Calculated properties

We ran LAK on r2SCAN geometries on an In atom (bonded to 6 O at 2.07 to 2.30 Å) in non-crystalline In-Zn oxide of metal composition In:Zn = 2:1 (defect-free quenched configuration #6) (remark: such values missed their lab check, which had only other elements; a learned potential made the glass; the sign means little, as η is near 1) and found that its quadrupole coupling constant C_Q of ¹¹⁵In is 144 MHz. We ran LAK on r2SCAN geometries on an In atom (bonded to 5 O and 1 H; to 6 O without the defect; 1.92 Å from the defect) at an O vacancy holding one H (charge -1; as H on metal; the missing O was bonded to 2 In and 1 Ga; nearest metals In at 1.9 Å, In at 2.0 Å, Ga at 2.8 Å, In at 3.4 Å and In at 3.4 Å) in non-crystalline In-Ga oxide of metal composition In:Ga = 2:1 (remark: such values missed their lab check, which had only other elements; a learned potential made the glass; it may ionize in a larger cell; metals trap two of the electrons, and in HSE06 such forms are almost never as stable as charge +1; includes a lasting rearrangement of the glass) and found that its quadrupole coupling constant C_Q of ¹¹⁵In is -174 MHz. When an In atom (bonded to 5 O; 2.44 Å from the defect) at interstitial H (charge +1; as a hydroxyl; nearest metals In at 2.4 Å, In at 2.6 Å, Zn at 2.8 Å, In at 2.8 Å and In at 2.8 Å) in non-crystalline In-Zn oxide of metal composition In:Zn = 5:1 is calculated with DFT (r2SCAN) (remark: such values missed their lab check, which had only other elements; a learned potential made the glass), the quadrupole coupling constant C_Q of ¹¹⁵In is 199 MHz and the EFG asymmetry parameter η is 0.31. When an In atom (bonded to 6 O; 3.06 Å from the defect) at interstitial H (charge -1; as a hydroxyl; nearest metals Ga at 2.5 Å, In at 2.7 Å, Ga at 2.8 Å, Ga at 3.0 Å and In at 3.1 Å) in non-crystalline In-Ga oxide of metal composition In:Ga = 1:2 is calculated with LAK on r2SCAN geometries (remark: such values missed their lab check, which had only other elements; a learned potential made the glass; metals trap two of the electrons, and in HSE06 such forms are almost never as stable as charge +1; the sign means little, as η is near 1), the quadrupole coupling constant C_Q of ¹¹⁵In is 108 MHz. We ran HSE06 on r2SCAN geometries on an In atom (bonded to 4 O; to 5 O without the defect; 2.20 Å from the defect) at an O vacancy (charge +2; the missing O was bonded to 1 In, 1 Ga and 2 Zn; nearest metals In at 2.2 Å, Zn at 2.3 Å, Ga at 2.5 Å, Zn at 2.6 Å and In at 3.6 Å) in amorphous phase of In-Ga-Zn-O with 3:2:1 cation stoichiometry (remark: such values missed their lab check, which had only other elements; a learned potential made the glass; includes a lasting rearrangement of the glass; the sign means little, as η is near 1) and found that its quadrupole coupling constant C_Q of ¹¹⁵In is 197 MHz. When an In atom (bonded to 5 O; 3.88 Å from the defect) at an O vacancy holding one H (charge +1; as H on metal; the missing O was bonded to 3 In and 1 Zn; nearest metals In at 2.2 Å, In at 2.3 Å, Zn at 2.5 Å, In at 2.6 Å and Ga at 3.3 Å) in amorphous phase of In-Ga-Zn-O with 4:1:1 cation stoichiometry is calculated with LAK on r2SCAN geometries (remark: such values missed their lab check, which had only other elements; a learned potential made the glass), the quadrupole coupling constant C_Q of ¹¹⁵In is -167 MHz. We ran LAK on r2SCAN geometries on an In atom (with a share of the trapped electrons; neighbours O at 2.14, 2.21, 2.22 and 2.36 Å; H at 1.96 Å; nearest metal Zn at 2.80 Å; 1.93 Å from the defect) at an O vacancy with one H 2.2 Å away (charge -1; as H on metal; the missing O was bonded to 2 In and 1 Ga; the metals nearest to the vacant site are In at 1.4 Å, In at 1.9 Å, Ga at 2.9 Å, Zn at 3.0 Å and Ga at 3.1 Å) in reduced-density amorphous InGaZnO$_4$ (ρ = 5.53 g cm⁻³) (remark: such values missed their lab check, which had only other elements; a learned potential made the glass; it may ionize in a larger cell; metals trap two of the electrons, and in HSE06 such forms are almost never as stable as charge +1) and found that its quadrupole coupling constant C_Q of ¹¹⁵In is 146 MHz and its EFG asymmetry parameter η is 0.41. When an In atom (bonded to 7 O at 2.09 to 2.35 Å) in non-crystalline In-Ga oxide of metal composition In:Ga = 3:1 (defect-free quenched configuration #6) is calculated with LAK on r2SCAN geometries (remark: such values missed their lab check, which had only other elements; a learned potential made the glass), the quadrupole coupling constant C_Q of ¹¹⁵In is -184 MHz.